the gas-phase dissociative ionization e⁻ + AlMe(OH)2 → AlMe(OH)⁺ + OH + 2 e⁻ | ωB97M-V//ωB97X-D3(BJ) (remark: not checked against measurements) | reaction threshold energy from thermochemistry at 0 K: 12.04 eV
TaN (tantalum nitride) (Fm-3m), shear plane (110), shear direction [1-10], remaining stresses zero | DFT (r2SCAN) (remark: in r2SCAN the structure is unstable, or nearly so, even before it's strained) | normal strain ε_n across the shear plane at γ = 1.4%: 0.1 % | normal strain ε_n across the shear plane at γ = 3.5%: 0.5 % | normal strain ε_n across the shear plane at γ = 7%: 2.0 % | normal strain ε_n across the shear plane at γ = 10.5%: 3.8 % | normal strain ε_n across the shear plane at γ = 12.2%: 5.0 % | normal strain ε_n across the shear plane at γ = 13%: 5.7 %
SiBrI2* → SiI2* + Br* on the Si-terminated tetragonal MoSi2(112) surface | r2SCAN+rVV10//rev-vdW-DF2 (remark: not checked against measurements; a pose with a barely broken bond is lower) | reaction energy E_rxn, non-interacting separate adsorbates: -0.48 eV
Ti-doped Pbcn HfO2 (6.25 cat.% Ti), on a (001) polar-phase template at -2% epitaxial strain, in its own energetically favored orientation, one Hf30Ti2O64 quasirandom configuration | DFT (LDA) (remark: not checked against measurements) | short lattice constant of the pseudocubic cell: 4.859 Å | intermediate pseudocubic lattice parameter: 5.067 Å | longest pseudocubic lattice parameter: 5.652 Å
Σ31 (7-32)[11-2] symmetric tilt grain boundary in bcc Mo | DFT (r2SCAN) | largest interstitial site radius, taken to the nearest atomic centre rather than the atom's surface: 2.17 Å
gaseous AsH2Me, name: methylarsine | ωB97X-D3(BJ) | zero-point energy: 1.443 eV | minimum harmonic frequency ω_min: 199 cm⁻¹ | highest harmonic frequency: 3184 cm⁻¹
Au2 Ga1 Mg1 (P6_3/mmc), J ⟂ [-12-10] within the (10-11) surface plane, single crystal, Fuchs-Sondheimer-type diffuse surfaces with p = 0 | r2SCAN + a Boltzmann size-effect model (remark: not checked against measurements; its bulk resistivity comes from a calculation that missed its lab check) | electrical resistivity at T = 295 K for a square cross-section interconnect line with 5 nm width: 70.0 μΩ cm | electrical resistivity at T = 295 K for a square cross-section interconnect line with 10 nm width: 43.8 μΩ cm | electrical resistivity at T = 295 K for a square cross-section interconnect line with 20 nm width: 30.3 μΩ cm
hexagonal gallium nitride, tantalum interstitial defect, Δμ_i = 0 for all elements, relative to the elemental phases | rev-vdW-DF2 with HSE06 band edges (remark: a lower state may be missing; an unsure finite-size correction; the guest may have taken a host atom's site; not checked against measurements) | defect formation energy at mid-gap: 6.15 eV | most stable charge state with the Fermi level at midgap: 3 e
a free-standing (001) film of 4 cation layers cut from monoclinic (P21/c) Hf0.5Zr0.5O2, Hf and Zr in alternate planes, bare | r2SCAN+rVV10 (remark: not checked against measurements) | CN_eff (cation layer 1 from the higher-E_vac side): 4.8 | CN_eff (cation layer 2 from the higher-E_vac side): 6.1 | CN_eff (cation layer 3 from the higher-E_vac side): 6.0 | CN_eff (cation layer 4 from the higher-E_vac side): 4.8
Al1 Mo3 (Pm-3n), fluorine interstitial defect, minimum-energy position, for HF decomposing to dissolved F and free H2 | RPBE on rescaled r2SCAN geometries (remark: not checked against measurements) | heat of solution without zero-point correction: 4.30 eV | dissolution energy with r2SCAN zero-point correction: 4.28 eV
clean (10-10)-oriented AlN surface, Cl atom (bonded to Al of the surface) of reacted MoO2Cl2 (split into ClMoO2 (on Al and N) and Cl (on Al)), 1.08 nm⁻² coverage | HSE06 ΔSCF on r2SCAN+rVV10 geometries (remark: not checked against measurements; other products may be lower) | Cl 2p3/2 core-level shift with respect to Mo-bound Cl in gaseous MoO2Cl2: -3.88 eV
Cd1 Pt2 Zn1 (P4/mmm), r2SCAN lattice parameters and atomic positions | r2SCAN + Boltzmann transport with a constant mean free path (remark: this method missed its lab check) | single-band carrier concentration at 295 K from the absolute value of the mean R_H: 4.27 ×10²² cm⁻³ | μ_H/λ at 295 K (mean free path λ in nm): 1.26 cm²/(V s)
bare (0001) face of ruthenium, tetrakis(dimethylamido)hafnium adsorbed on a full inhibitor layer of ethanethiol (bound by EtSH → C2H5S* + ½ H2; 6.3 per nm²), less one molecule per cell,, in-plane cell area 1.57 nm², pressure of the gas 10 Pa | transition-state theory on rev-vdW-DF2//r2SCAN+rVV10 (remark: not checked against measurements; with estimated vibrations) | base-10 logarithm of the equilibrium fractional coverage of the intact adsorbate at 250 °C, without reactions: -10.8
Ti5Si3 (pentatitanium trisilicide) (P6_3/mcm), nickel-for-titanium substitution, lowest-energy inequivalent site | DFT (r2SCAN) (remark: a lower electronic state may exist) | Ni magnetic moment: 0.0 μB | relaxation volume: -7.8 Å³ | nearest Ni–Ti separation: 2.54 Å | nearest Ni–Si separation: 2.56 Å
a-InGaZnO4 at a low density of 5.53 g/cm³, Zn atom (neighbours O at 1.91, 2.01, 2.02 and 2.12 Å; H at 1.79 Å; nearest metal In at 3.04 Å; 1.79 Å from the defect) at interstitial H (charge 0; as H on metal; nearest metals Zn at 1.8 Å, Zn at 1.8 Å, Zn at 3.4 Å, Zn at 3.4 Å and Ga at 3.5 Å) | HSE06 on r2SCAN geometries (remark: a learned potential made the glass; the isotropic part lacks core polarization; this form is never the stable one in HSE06) | zinc-67 isotropic hyperfine constant: -46.5 MHz | principal ⁶⁷Zn hyperfine coupling constant of smallest magnitude: -29.4 MHz | intermediate-magnitude principal value of the ⁶⁷Zn hyperfine tensor: -50.3 MHz | largest-magnitude principal value of the ⁶⁷Zn hyperfine tensor: -60.0 MHz
clean (110)-oriented InP surface, surface In atom (bonded to 3 P, and to Cl of the adsorbate; 0.4 Å below the adsorbate-free surface's top heavy atom; one of 2 alike) beside intact adsorbed HfCl4, 0.68 nm⁻² coverage | r2SCAN ΔSCF on r2SCAN+rVV10 geometries (remark: its lab check passed, but had no case like this; its calibration, in a metal, may not carry over) | indium 3d5/2 ionisation energy referred to the adsorbate-free surface's vacuum level after calibration against a single measured line: 449.28 eV
process CHF2Br(g) + e⁻ → CHFBr(g) + F⁺(g) + 2e⁻ | PBE0-D3(BJ)//ωB97X-D3(BJ) | reaction threshold energy from thermochemistry at 0 K: 22.33 eV
amorphous In-Ga-Zn oxide (In:Ga:Zn = 2:2:1), O atom (bonded to 2 In and 2 Ga; 2.52 Å from the defect) at interstitial H (charge -1; as H on metal; nearest metals Ga at 1.8 Å, In at 1.9 Å, Ga at 2.8 Å, In at 3.1 Å and In at 3.3 Å) | DFT (r2SCAN) (remark: not checked against measurements; a learned potential made the glass; usually not the lowest form at this charge; without the cell's charged background, about 0.2 eV higher per unit of positive charge; with the core hole its sign may differ) | ΔE_B(O 1s, initial state) with respect to the pristine-film O average: 0.81 eV | defect-induced initial-state shift in the O 1s binding energy of the same atom: -0.18 eV
bare NiSi(010), in the setting Pnma, whose b is the shortest axis, Si atom (bonded to 2 H and I, and to Si of the surface) of intact adsorbed SiH2I2, coverage 0.89 per nm² | r2SCAN+rVV10 (remark: the thin slab distorts; the surface is metastable, as it has a lower form; partly dissociated, with a bond stretched by over 18%; at best metastable, as a reacted form is lower) | minimum Si–H bond length: 1.48 Å | length of the longest silicon–hydrogen bond: 1.49 Å | bond length d(Si-I): 2.73 Å | silicon–silicon bond length to the surface: 2.38 Å | height h above the top non-H atom of the adsorbate-free slab: 2.2 Å
dissociation of adsorbed PH2 into adsorbed PH and H on Rh(211) | rev-vdW-DF2 (remark: this method missed its lab check; no saddle, as the path falls straight to the products) | energy barrier of the proposed pathway from the adsorbed reactant: 0.08 eV
wurtzite GaN with Yb on 16.7% of the cation sites, stress-free, one quasi-random Ga40Yb8N48 cell | DFT (r2SCAN) (remark: the same calculation in r2SCAN+rVV10 missed its lab check) | electronic dielectric constant in the basal plane: 5.63 | optical dielectric constant along the c-axis: 5.77
non-crystalline In–Ga–Zn oxide with [In]:[Ga]:[Zn] = 2:1:1, Zn atom (bonded to 5 O; to 4 O without the defect; 3.00 Å from the defect) at an O vacancy holding one H (charge -1; as H on metal; the missing O was bonded to 3 In and 1 Zn; nearest metals Ga at 1.6 Å, In at 1.7 Å, In at 2.4 Å, Zn at 3.0 Å and In at 3.6 Å) | DFT (r2SCAN) (remark: such values missed their lab check; a learned potential made the glass; metals trap two of the electrons, and in HSE06 such forms are almost never as stable as charge +1) | ⁶⁷Zn NQCC (C_Q): -10.0 MHz | electric field gradient asymmetry parameter: 0.78
layered hexagonal (held flat) AlN with B on 16.7% of the cation sites, clamped to the wurtzite phase's (0001) plane at +3% biaxial strain, one quasi-random Al40B8N48 cell | DFT (r2SCAN) (remark: not checked against measurements) | ΔE vs. wurtzite film: 255.3 meV per formula unit
Li adatom on free-standing N-doped monovacancy graphene, with the 3 atoms around the C vacancy replaced by N | RPBE on r2SCAN+rVV10 geometries (remark: not checked against measurements; leaving the opening costs more) | activation energy for penetration of the sheet from the site where it lands: 1.31 eV
gas-phase Mo(SiH3)F5 fragmenting into Mo(SiH3)F4 and atomic fluorine | PBE0-D3(BJ)//ωB97X-D3(BJ) (remark: not checked against measurements) | bond dissociation energy (BDE) at 0 K: 3.43 eV
amorphous Si3N4 with 4.3 NH2/nm² and 4.3 NH/nm² vs amorphous SiO2 with 4.1 OH/nm², initial uptake of MoCl5 after the inhibitor acetic acid (100 Pa; a full layer wherever it stays), precursor pressure at the surface 10 Pa | transition-state theory on r2SCAN+rVV10 (no better than guessing on published processes) (remark: this method missed its lab check on sticking probabilities; first steps on ideal surfaces, not a film's selectivity; one patch of a glass that a learned potential made; the limits are for a further step that takes 1 s or no time; the slab has a lower form; this approach missed its lab check on selectivity; uptake on Si3N4 is rough) | lower bound on log₁₀(r_Si3N4/r_SiO2) at 250 °C: 8.9 | upper limit of lg(R_Si3N4/R_SiO2) at T = 250 °C: 15.5
gas-phase dissociative ionization e⁻ + HfF(NMe2) → HfF + NMe2⁺ + 2 e⁻ | r2SCAN-D4//ωB97X-D3(BJ) (remark: not checked against measurements; a ground state's spin is unsure; the ion is taken intact, though it has a lower isomer) | reaction threshold energy from thermochemistry at 0 K: 12.29 eV
the transition state of the gas-phase silylation HfCl4 + SiHCl3 → Hf(SiCl3)Cl3 + HCl, singlet path | ωB97X-D3(BJ) | length of the forming H–Cl bond: 1.43 Å | Mayer bond order of the incipient H···Cl bond: 0.59
Mo2N (dimolybdenum nitride) (I4_1/amd), randomly located nitrogen vacancy defects (V_N), defect-to-lattice-site ratio 6.2:100, corresponding to 19% of the nitrogen positions | DFT (PBEsol) (remark: the perfect host distorts too; even the perfect host changes shape in PBEsol, so it may not keep this structure) | r.m.s. atomic displacement √⟨u²⟩ relative to the lattice sites: 0.08 Å | largest principal strain against the perfect crystal at equal volume (in any cell, uncertain by up to 2 points): 2.1 %
Mo3Si (trimolybdenum silicide) (Pm-3n), oxygen interstitial defect, energetically preferred site, O with 1 Si and 3 Mo neighbors | DFT (r2SCAN) | net Bader charge of oxygen: -1.47 e | volume of the O atom's Bader basin: 8.4 Å³
Zn_Ru defect 0.2 Å beneath the CsCl-type RuSi(110) surface with mixed Ru/Si termination | rev-vdW-DF2 | Zn height above the topmost atoms of the clean surface: 0.28 Å | Δr(Zn) relative to the lattice site: 0.45 Å | r(Zn–nearest Si): 2.65 Å | r(Zn–nearest Ru): 2.86 Å | Bader effective charge of Zn: 0.29 e | maximum relaxation distance of any host atom: 0.17 Å
Zn–Rh pair (neutral atoms, isolated), zero of energy at infinitely separated atoms, lowest electronic state obtained | scalar-relativistic LDA (remark: not checked against measurements) | interatomic potential at 0.3 Å: 8489.8 eV | interatomic potential at 0.35 Å: 5696.4 eV | interatomic potential at 0.4 Å: 3943.4 eV | interatomic potential at 0.45 Å: 2834.2 eV | interatomic potential at 0.5 Å: 2065.5 eV | interatomic potential at 0.6 Å: 1074.3 eV